Relaxed structures from a DFT study of Sn on In's site at the P core of the 30° Shockley partial in InP (F-43m)

They can include metastable forms and reference structures, such as a clean host or a free molecule. Learned potentials proposed many of the starting structures, and made any amorphous part.

The defect in the dipole's cell (In287P288Sn, net moment 1 μB), relaxed in r2SCAN:
576
Lattice="22.3452 -20.4671 0.9988 21.172 20.4671 -0.9253 0 0 16.707" pbc="T T T"
P 13.008 9.787 -0.409
In 27.553 7.223 -0.254
P 27.517 9.779 -0.252
In 15.435 10.631 -0.276
In 29.912 10.654 -0.336
P 17.888 6.374 -0.229
P 25.145 6.375 -0.195
In 20.312 7.223 -0.193
P 20.285 9.778 -0.205
In 22.7 10.631 -0.199
P 15.469 13.191 -0.248
P 22.706 13.187 -0.157
In 17.893 14.043 -0.168
In 25.114 14.046 -0.19
In 25.224 3.821 -0.137
P 17.967 16.599 -0.073
P 25.151 16.6 -0.102
Sn 15.773 0.416 0.014
In 22.953 0.417 0.018
In 20.392 17.469 -0.049
P 13.44 -0.451 0.054
In 27.999 -2.98 0.231
In 13.516 -3.032 0.28
P 32.976 -3.742 0.367
In 11.176 -6.526 0.49
In 32.95 -6.322 0.482
P 11.189 -4.012 0.503
P 8.742 -7.273 0.631
In 6.372 -2.974 0.759
In 35.418 -2.928 0.851
P 6.463 -0.419 0.932
In 4.115 0.453 1.009
P 42.961 -0.44 1.109
In 40.568 0.424 1.173
P 35.619 -0.397 1.284
P 4.412 2.999 1.255
In 6.864 3.818 1.319
P 6.923 6.382 1.423
In 35.927 3.884 1.521
P 35.97 6.435 1.56
In 9.358 7.204 1.609
P 11.875 2.915 1.71
P 33.521 3.125 1.691
In 31.147 7.288 1.705
P 31.13 9.833 1.735
In 11.795 10.672 1.661
P 9.913 -0.633 1.787
P 14.247 6.368 1.751
P 28.763 6.386 1.829
P 16.655 9.782 1.822
In 26.313 10.628 1.843
In 14.271 3.812 1.863
In 28.829 3.826 1.888
P 21.525 6.378 1.903
In 16.668 7.226 1.851
In 23.939 7.226 1.893
P 23.904 9.779 1.886
In 19.075 10.632 1.881
P 19.094 13.19 1.922
P 26.306 13.181 1.885
In 21.51 14.046 1.94
P 31.263 -0.455 1.977
P 19.19 2.982 1.958
P 26.428 2.969 1.956
In 21.609 3.828 1.968
P 21.57 16.603 2.036
In 23.983 17.473 2.008
P 16.924 -0.412 2.143
P 24.176 -0.443 2.104
In 12.176 0.397 2.145
In 19.356 0.44 2.105
In 26.578 0.416 2.068
P 19.53 -17.483 2.302
In 21.938 -16.62 2.255
P 22.007 -14.061 2.338
In 24.423 -13.212 2.344
In 21.997 -6.397 2.335
P 21.932 -3.84 2.257
In 17.081 -3.005 2.274
In 24.347 -2.994 2.265
In 33.508 0.659 2.333
In 17.2 -13.195 2.399
P 24.446 -10.651 2.371
P 17.202 -10.639 2.425
In 19.61 -9.796 2.376
In 26.867 -9.809 2.416
P 19.585 -7.238 2.355
P 26.857 -7.249 2.382
In 14.744 -6.405 2.443
P 14.689 -3.842 2.393
P 29.233 -3.839 2.353
In 31.654 -2.952 2.392
In 29.28 -6.396 2.457
In 9.95 -3.063 2.536
P 31.728 -10.686 2.557
In 12.374 -9.818 2.566
P 12.353 -7.268 2.607
P 34.165 -7.22 2.598
In 7.533 -6.43 2.728
In 36.599 -6.399 2.828
P 7.555 -3.888 2.802
P 36.659 -3.841 2.921
In 39.107 -3.009 3.022
In 7.87 0.402 2.962
P 2.978 -0.435 3.107
P 39.37 -0.46 3.243
In 0.591 0.435 3.165
In 36.979 0.372 3.354
P 8.115 2.94 3.409
P 37.098 2.956 3.573
In 10.567 3.726 3.738
P 10.583 6.311 3.721
In 34.775 7.267 3.665
In 32.38 3.985 3.807
P 32.345 6.514 3.797
In 12.998 7.207 3.825
P 13.008 9.781 3.766
In 29.925 10.655 3.837
In 27.558 7.236 3.919
P 27.524 9.79 3.922
In 15.432 10.636 3.901
P 15.457 13.198 3.929
P 15.528 2.976 3.969
P 30.036 2.966 3.963
In 17.954 3.826 4.031
In 25.221 3.823 4.037
P 17.89 6.378 3.951
P 25.151 6.378 3.979
In 20.311 7.226 3.988
P 20.287 9.781 3.971
In 22.702 10.634 3.978
P 22.714 13.192 4.019
In 17.883 14.042 4.013
In 25.123 14.051 3.986
In 30.123 0.387 4.105
P 22.817 2.97 4.062
P 17.945 16.599 4.117
P 25.18 16.61 4.075
In 20.367 17.466 4.132
P 27.732 -0.453 4.193
P 20.566 -0.437 4.186
In 15.635 0.437 4.238
In 22.968 0.418 4.177
P 23.131 -17.473 4.343
In 25.553 -16.613 4.346
In 20.718 -2.991 4.334
P 13.226 -0.441 4.345
In 18.317 -16.631 4.399
P 25.629 -14.054 4.437
In 20.797 -13.211 4.432
P 23.209 -7.244 4.432
In 18.373 -6.392 4.44
P 18.311 -3.83 4.361
P 25.565 -3.847 4.373
In 27.985 -2.995 4.416
P 18.389 -14.067 4.474
In 28.055 -13.211 4.501
P 20.814 -10.649 4.462
P 28.092 -10.647 4.516
In 16 -9.801 4.524
In 23.228 -9.803 4.456
P 15.974 -7.247 4.511
In 25.629 -6.404 4.459
P 32.99 -3.73 4.541
In 13.466 -2.993 4.476
P 13.601 -10.657 4.621
In 30.519 -9.796 4.625
P 30.534 -7.223 4.565
In 11.119 -6.378 4.682
In 32.954 -6.314 4.657
P 11.065 -3.799 4.711
P 8.733 -7.262 4.805
In 6.423 -3.002 4.927
In 35.458 -2.971 5.021
P 6.663 -0.443 5.076
In 33.593 0.652 5.132
In 4.248 0.432 5.171
P 42.884 -0.441 5.298
In 40.494 0.427 5.376
P 4.433 2.988 5.425
P 35.838 -0.473 5.487
In 6.872 3.827 5.481
P 6.928 6.388 5.593
In 35.953 3.891 5.679
P 35.978 6.44 5.741
In 9.361 7.208 5.779
In 11.795 10.672 5.834
P 11.832 2.886 5.911
P 33.564 3.102 5.864
P 14.229 6.359 5.94
In 31.14 7.294 5.904
P 31.128 9.836 5.917
In 14.259 3.796 6.031
In 28.816 3.83 6.03
P 28.757 6.388 6.001
In 16.655 7.219 6.025
P 16.649 9.778 5.996
In 26.313 10.622 6.02
P 19.194 2.978 6.124
P 26.419 2.969 6.129
In 21.607 3.826 6.142
P 21.529 6.378 6.078
In 23.942 7.223 6.067
P 23.904 9.777 6.062
In 19.072 10.628 6.057
P 19.094 13.185 6.095
P 26.299 13.174 6.066
In 21.509 14.045 6.113
P 31.468 -0.383 6.181
P 21.569 16.602 6.203
In 23.978 17.477 6.172
P 16.977 -0.439 6.255
P 24.144 -0.446 6.289
In 19.367 0.43 6.259
In 26.537 0.415 6.265
In 21.921 -16.616 6.434
P 21.923 -3.838 6.438
In 17.098 -2.993 6.445
In 24.337 -2.996 6.445
P 19.511 -17.481 6.479
P 22 -14.056 6.516
In 24.415 -13.2 6.522
P 24.446 -10.641 6.548
P 19.58 -7.233 6.533
In 21.993 -6.395 6.515
P 14.714 -3.866 6.525
P 29.259 -3.815 6.527
In 12.08 0.395 6.53
In 17.207 -13.192 6.575
P 17.204 -10.637 6.608
In 19.61 -9.792 6.553
In 26.869 -9.798 6.595
P 26.866 -7.236 6.559
In 14.758 -6.421 6.602
In 29.291 -6.378 6.632
In 31.682 -2.908 6.568
P 31.729 -10.684 6.731
In 12.378 -9.838 6.708
P 12.365 -7.292 6.707
P 34.163 -7.22 6.773
In 7.529 -6.453 6.914
In 9.924 -3.108 6.92
In 36.596 -6.402 7.017
P 7.525 -3.908 7.014
P 36.647 -3.846 7.129
In 39.086 -2.994 7.211
P 2.979 -0.428 7.224
In 0.591 0.437 7.298
In 7.659 0.443 7.267
P 39.31 -0.442 7.466
In 36.918 0.452 7.608
P 8.082 2.965 7.592
P 9.921 -0.632 7.738
P 37.098 3.007 7.764
In 34.763 7.27 7.843
In 10.552 3.743 7.931
P 10.573 6.324 7.899
P 13.006 9.79 7.944
In 32.365 3.9 7.955
P 32.352 6.453 7.965
In 12.992 7.219 8.005
In 29.911 10.641 8.018
P 15.558 2.975 8.131
P 29.998 2.998 8.129
P 17.897 6.39 8.123
In 27.553 7.219 8.1
P 20.287 9.785 8.148
P 27.515 9.774 8.101
In 15.434 10.633 8.078
P 15.467 13.192 8.106
In 30.174 0.451 8.21
P 22.816 2.968 8.24
In 17.969 3.841 8.192
In 25.223 3.821 8.216
P 25.145 6.374 8.158
In 20.317 7.231 8.161
In 22.701 10.631 8.154
P 22.701 13.186 8.197
In 17.891 14.043 8.186
In 25.108 14.037 8.164
P 27.778 -0.435 8.34
P 17.962 16.599 8.282
P 25.13 16.592 8.251
In 20.385 17.47 8.308
P 13.522 -0.489 8.443
P 20.545 -0.433 8.377
In 15.854 0.44 8.363
In 22.948 0.416 8.368
P 23.131 -17.472 8.51
In 25.553 -16.611 8.51
P 18.3 -3.835 8.546
P 25.573 -3.837 8.547
In 20.705 -2.986 8.515
In 18.329 -16.619 8.586
P 25.629 -14.053 8.606
In 20.799 -13.203 8.613
P 20.816 -10.642 8.64
In 23.231 -9.797 8.635
P 23.213 -7.238 8.609
In 18.365 -6.394 8.622
In 25.633 -6.394 8.634
In 13.545 -3.043 8.632
In 27.995 -2.98 8.585
P 18.392 -14.058 8.655
In 28.057 -13.216 8.675
P 28.091 -10.651 8.692
In 15.987 -9.803 8.703
P 15.961 -7.247 8.693
P 30.53 -7.225 8.741
P 32.977 -3.742 8.721
P 13.579 -10.642 8.802
In 30.517 -9.798 8.8
In 11.178 -6.573 8.84
In 32.951 -6.322 8.835
P 11.227 -4.057 8.849
P 8.739 -7.286 8.983
In 6.348 -3.006 9.109
In 35.418 -2.928 9.205
P 6.391 -0.445 9.271
In 4.057 0.469 9.37
P 42.948 -0.44 9.471
In 40.558 0.425 9.531
P 35.62 -0.396 9.638
P 4.404 3.006 9.608
In 6.857 3.832 9.672
P 6.92 6.391 9.778
In 35.927 3.883 9.876
P 35.97 6.434 9.917
P 9.978 -0.64 9.985
P 33.521 3.125 10.045
In 9.356 7.213 9.961
In 11.796 10.673 10.016
P 11.892 2.924 10.055
P 14.246 6.386 10.11
In 31.147 7.284 10.06
P 31.131 9.83 10.09
In 14.297 3.831 10.18
In 28.828 3.825 10.242
P 28.762 6.384 10.183
In 16.67 7.234 10.2
In 23.942 7.228 10.247
P 16.657 9.789 10.176
P 23.907 9.782 10.239
In 19.077 10.636 10.235
In 26.317 10.63 10.197
P 26.31 13.185 10.237
P 31.262 -0.455 10.33
P 19.191 2.98 10.297
P 26.427 2.969 10.309
In 21.604 3.828 10.316
P 21.53 6.381 10.255
P 19.095 13.193 10.277
In 21.51 14.047 10.296
In 12.253 0.409 10.442
In 26.572 0.415 10.423
P 21.567 16.604 10.391
In 23.979 17.472 10.367
P 16.972 -0.431 10.509
P 24.168 -0.441 10.461
In 19.363 0.433 10.466
In 21.932 -16.617 10.612
P 21.926 -3.835 10.612
In 17.102 -2.987 10.636
In 24.342 -2.992 10.62
P 19.526 -17.482 10.657
P 22.003 -14.058 10.693
In 24.419 -13.208 10.7
P 24.444 -10.648 10.726
In 19.608 -9.791 10.731
P 19.581 -7.232 10.711
P 26.856 -7.246 10.736
In 21.994 -6.392 10.691
P 14.717 -3.861 10.739
P 29.231 -3.838 10.706
In 31.653 -2.952 10.745
In 33.508 0.658 10.687
In 17.2 -13.195 10.755
P 17.202 -10.639 10.782
In 26.865 -9.805 10.772
In 14.755 -6.417 10.791
In 29.279 -6.395 10.81
In 9.968 -3.105 10.833
P 31.727 -10.68 10.91
In 12.378 -9.831 10.919
P 12.363 -7.284 10.958
P 34.165 -7.219 10.952
In 7.539 -6.432 11.081
P 7.564 -3.882 11.145
In 36.599 -6.399 11.183
In 7.832 0.422 11.195
P 36.659 -3.84 11.276
In 39.106 -3.009 11.378
P 2.966 -0.437 11.473
In 0.581 0.437 11.527
P 39.368 -0.46 11.602
In 36.978 0.372 11.71
P 8.138 2.931 11.74
P 37.098 2.956 11.929
In 34.774 7.268 12.022
In 10.59 3.743 12.08
P 10.584 6.322 12.069
P 13.01 9.786 12.125
In 32.38 3.986 12.161
P 32.345 6.514 12.152
In 13.002 7.212 12.184
In 29.926 10.66 12.19
P 15.542 2.983 12.305
P 30.035 2.967 12.318
P 17.896 6.384 12.3
P 25.152 6.38 12.333
In 20.316 7.231 12.337
In 27.558 7.238 12.273
P 20.291 9.786 12.324
P 27.525 9.793 12.277
In 15.434 10.639 12.255
In 22.707 10.638 12.331
P 15.458 13.201 12.284
In 25.131 14.056 12.341
P 22.816 2.971 12.413
In 17.965 3.832 12.365
In 25.221 3.824 12.39
P 22.72 13.196 12.372
In 17.884 14.044 12.368
P 25.195 16.616 12.423
P 27.731 -0.452 12.547
In 15.675 0.442 12.532
In 22.969 0.42 12.541
In 30.122 0.387 12.458
P 17.948 16.6 12.472
In 20.37 17.466 12.49
P 13.284 -0.448 12.626
P 20.566 -0.436 12.56
P 23.129 -17.472 12.696
In 25.551 -16.612 12.705
P 18.312 -3.827 12.731
P 25.564 -3.846 12.727
In 20.72 -2.989 12.696
In 18.316 -16.63 12.755
P 18.388 -14.065 12.831
P 25.628 -14.053 12.791
In 20.796 -13.209 12.787
P 20.812 -10.647 12.816
In 23.227 -9.801 12.811
P 23.208 -7.242 12.786
In 18.372 -6.39 12.802
In 25.628 -6.402 12.813
In 13.476 -3 12.797
In 27.985 -2.994 12.769
In 28.054 -13.21 12.86
P 28.091 -10.647 12.87
In 16 -9.801 12.881
P 15.973 -7.246 12.871
P 30.533 -7.222 12.918
P 32.99 -3.73 12.895
P 13.601 -10.655 12.982
In 30.519 -9.795 12.98
In 11.123 -6.373 13.018
In 32.954 -6.313 13.011
P 11.072 -3.793 13.025
P 8.736 -7.256 13.16
In 6.439 -2.992 13.279
In 35.457 -2.971 13.376
P 6.727 -0.434 13.379
In 4.292 0.427 13.506
In 33.592 0.652 13.486
P 42.886 -0.442 13.661
In 40.496 0.427 13.734
P 35.837 -0.473 13.842
P 4.446 2.984 13.773
In 6.889 3.808 13.832
P 6.934 6.375 13.941
In 35.952 3.893 14.034
P 35.978 6.442 14.098
In 9.363 7.206 14.135
P 11.843 2.912 14.241
P 33.564 3.103 14.218
In 11.795 10.674 14.19
In 14.256 3.793 14.348
P 14.242 6.357 14.299
In 31.141 7.299 14.258
P 31.128 9.842 14.272
In 28.817 3.832 14.384
P 21.529 6.379 14.431
P 28.758 6.391 14.356
In 16.663 7.222 14.374
In 23.943 7.226 14.422
P 16.654 9.78 14.351
P 23.906 9.78 14.416
In 19.076 10.63 14.41
In 26.316 10.628 14.375
P 19.099 13.187 14.449
P 26.308 13.182 14.42
P 31.467 -0.383 14.533
P 19.195 2.981 14.471
P 26.419 2.97 14.483
In 21.613 3.827 14.493
In 21.515 14.048 14.467
In 23.995 17.48 14.525
P 16.951 -0.428 14.644
P 24.148 -0.447 14.648
In 19.376 0.44 14.631
In 26.541 0.416 14.621
P 21.582 16.605 14.555
In 11.994 0.38 14.696
P 19.513 -17.481 14.834
In 21.923 -16.617 14.79
P 21.927 -3.84 14.795
In 17.085 -3.014 14.812
In 24.342 -2.997 14.801
P 22.001 -14.057 14.87
In 17.207 -13.19 14.931
In 24.416 -13.202 14.878
P 24.447 -10.642 14.902
In 19.61 -9.794 14.91
P 19.581 -7.235 14.892
P 26.867 -7.237 14.912
In 21.995 -6.398 14.871
P 14.694 -3.853 14.879
P 29.259 -3.816 14.88
In 31.683 -2.908 14.922
P 17.203 -10.635 14.966
In 26.87 -9.799 14.95
In 14.75 -6.414 14.955
In 29.291 -6.379 14.987
P 31.729 -10.686 15.085
In 12.374 -9.82 15.063
P 12.355 -7.272 15.061
P 34.162 -7.22 15.128
In 9.939 -3.048 15.227
In 7.536 -6.432 15.27
In 36.596 -6.402 15.372
P 7.546 -3.889 15.365
P 36.648 -3.846 15.483
In 39.087 -2.994 15.565
P 3.017 -0.426 15.566
In 0.622 0.435 15.647
In 7.75 0.415 15.6
P 39.309 -0.443 15.821
P 8.094 2.955 15.944
P 10.021 -0.614 15.993
In 36.918 0.452 15.962
P 37.099 3.007 16.118
In 34.762 7.279 16.197
In 10.556 3.734 16.275
In 32.366 3.902 16.309
P 10.576 6.318 16.253
P 32.353 6.456 16.317
In 12.991 7.215 16.358
P 15.558 2.948 16.498
P 29.999 3 16.482
In 30.178 0.453 16.563
P 22.815 2.969 16.595
In 17.994 3.827 16.552
P 20.545 -0.438 16.737
P 27.783 -0.435 16.694
P 23.141 -17.474 16.862
In 18.33 -16.62 16.94
In 25.566 -16.618 16.863
P 18.3 -3.837 16.905
P 25.578 -3.839 16.901
In 20.71 -2.993 16.871
P 18.394 -14.059 17.009
P 25.634 -14.058 16.957
In 20.8 -13.206 16.966
In 28.064 -13.226 17.025
P 28.093 -10.658 17.044
P 20.819 -10.646 16.993
In 23.233 -9.8 16.989
P 15.952 -7.236 17.05
P 23.217 -7.241 16.962
In 18.361 -6.401 16.978
In 25.636 -6.397 16.988
In 15.983 -9.796 17.058
P 30.53 -7.228 17.095
P 13.575 -10.631 17.156
In 30.518 -9.802 17.154
